Calculated properties

compound  space group  case  method  remark  result
monoclinic HfO2  -  vacancy–vacancy defect pair (V_Hf–V_O), on the O site with 3 Hf neighbours at a mean 2.08 Å, net spin 0 μB at charge -2 and 1 μB at charge -3, in a metastable form at charge -2  HSE06 + one-dimensional multiphonon theory  such values missed their lab check badly, and real capture can be far faster  direct multiphonon electron capture cross-section at 300 K, charge state -2 2.3e-19 cm²; direct multiphonon electron capture cross-section at 150 K, charge state -2 1.3e-20 cm²; direct multiphonon electron capture cross-section at 450 K, charge state -2 8.7e-19 cm²; direct multiphonon electron capture coefficient at 300 K for the defect in charge state -2 2.2e-12 cm³/s; activation energy of the electron capture cross-section near 300 K, charge state -2 0.09 eV
Ni2Si  Pnma  unsupported nanowire of diameter 0.81 nm with its axis along [010], made, 18 atoms per repeat, as Ni12Si6, 300 K, current along the wire  RPBE on rescaled r²SCAN geometries  not checked against measurements; partly reconstructed from the ideal cut  ballistic conductance at -0.2 eV relative to the Fermi level 4.62 G₀; ballistic conductance at -0.1 eV relative to the Fermi level 4.35 G₀; ballistic conductance at +0.1 eV relative to the Fermi level 4.46 G₀; ballistic conductance at +0.2 eV relative to the Fermi level 4.28 G₀
wurtzite GaN  P63mc  interstitial N next to interstitial N, charge 0, C1 symmetry, local vibrational mode: the 2nd highest of 7 found about its light atoms, mainly a stretch of N-N  r2SCAN meta-GGA  -  harmonic frequency 1185 1/cm; vibrational frequency in the harmonic approximation with both defect N atoms labeled as ¹⁵N rather than ¹⁴N 1164 1/cm; harmonic frequency with ¹⁵N substituted for ¹⁴N at an N site 1.36 Å from the defect N atom 1169 1/cm
Q³ α-cristobalite SiO2(101) surface (4.9 SiOH nm⁻²)  -  band of the rock of CH3 bonded to N (mixed with the rock of CH3 bonded to C; the higher in wavenumber of 2 such; one mode per cell) at the reacting site before the step O-Hf(NEtMe)(OH)2* + H2O → O-Hf(OH)3* + HNEtMe (earlier: Hf(NEtMe)4 binds at O-H and loses NEtMe as HNEtMe, then H2O replaces the grafted group's NEtMe with OH, releasing HNEtMe (twice)), 1.6 nm² cell  r²SCAN+rVV10  -  contribution of the assigned motion to the band 32 %
gaseous BMeBr  -  name: bromo(methyl)boron  binary-encounter-Bethe (BEB) theory on G0W0 levels//ωB97X-D3(BJ)  not checked against measurements  electron-impact ionisation rate coefficient for Maxwellian electrons at kT = 2 eV 3.7e-16 m³/s; electron-impact ionisation rate coefficient for Maxwellian electrons at kT = 3 eV 2.6e-15 m³/s; electron-impact ionisation rate coefficient for Maxwellian electrons at kT = 5 eV 1.5e-14 m³/s; electron-impact ionisation rate coefficient for Maxwellian electrons at kT = 10 eV 7.3e-14 m³/s
Ti(C6H6)2 adsorbed on Si-terminated C54-TiSi2(111) precovered with 7.7 CH3 per nm²  -  1.82 nm² cell  rev-vdW-DF2  this method missed its lab check on clean surfaces; the surface itself rearranges; it binds differently on the clean surface  weakening of adsorption relative to the clean surface (positive if weaker) 0.53 eV
product complex (PC) for the ligand exchange ReCl5(g) + SiH(CH3)3(g) → ReHCl4(g) + SiCl(CH3)3(g)  -  triplet  ωB97X-V  -  distance between the Re and Cl atoms whose bond is broken in the reaction 2.72 Å; Re–Cl Mayer BO (bond cleaved in the reaction) 0.37; distance between the Si and H atoms whose bond is broken in the reaction 3.75 Å; Si–H Mayer BO (bond cleaved in the reaction) 0.00; Re–H distance (bond formed in the reaction) 1.63 Å; Re-H MBO (bond formed on reaction) 0.92
amorphous InGaZnO4  -  reaction In-O + HF → In-F + H-O of one molecule with one In-O bond, at one 2.13 Å bond picked as typical, with the attacked In bonded to 6 O, and the leaving O to 1 Ga and 2 In at angles of 98° and 136° to the bond  r²SCAN+rVV10  this method missed its lab check on reaction energies; a learned potential made the glass; other bonds change too; the search is unsure in glasses with a metal; the molecule falls apart with no barrier; the attacked bond doesn't fully break  Gibbs free energy of reaction at 25 °C with each gas at 1 bar -0.21 eV; Gibbs free energy of reaction at 400 °C with each gas at 1 bar 0.38 eV; Gibbs free energy of reaction at 900 °C with each gas at 1 bar 1.13 eV
adsorbate-free Al (111) facet  -  Cl atom (in Cl5Si2; bonded to Si; one of 4 alike) of reacted Si2Cl6 (split into Cl5Si2 (on Al) and Cl (on Al)), coverage 0.91 per nm²  r²SCAN ΔSCF on r²SCAN+rVV10 geometries  its lab check passed, but had no case like this; other products may be lower; a charge-transfer final state, so the main line may lie higher  Cl 2p3/2 binding energy (referenced to the Fermi level, calibrated to one measured line) 199.93 eV
zinc-blende CdS  -  rhenium atom occupying a cadmium lattice site  r²SCAN with HSE06 band edges + a hydrogenic model with r²SCAN's band mass  spin-orbit coupling matters here, and is left out; less sure for a partly filled d or f shell  (+/0) defect level above the top of the valence band 2.08 eV; (+/0) defect level below the bottom of the conduction band 0.03 eV
monoclinic O2Zr  -  lanthanum–scandium defect pair (La_Zr–Sc_Zr), charge -1, spin 1/2, about C1 symmetry, nucleus: O with 1 Sc at 2.04 Å, 1 Zr at 2.09 Å, 1 O at 2.12 Å and 1 La at 2.37 Å, with the most spin  HSE06 hybrid DFT  this charge is never the stable one  ¹⁷O hyperfine coupling (Axx + Ayy + Azz)/3 -60.8 MHz; anisotropic ¹⁷O hyperfine coupling constant b (A∥ = a + 2b) -79.1 MHz; ¹⁷O quadrupolar coupling constant CQ -8.20 MHz; η_EFG 0.29; spin density integrated over the atom's Voronoi cell 0.486 electrons; s-projected spin magnetization within the atom's PAW sphere 0.011 electrons
Rh(100) slab with a NH adsorbate layer  -  1.16 nm² cell  rev-vdW-DF2  lies above a mixture of thinner and denser layers in rev-vdW-DF2  average formation energy per adsorbed species at 8.6 per square nanometre, relative to NH3 and H2 in the gas phase 0.03 eV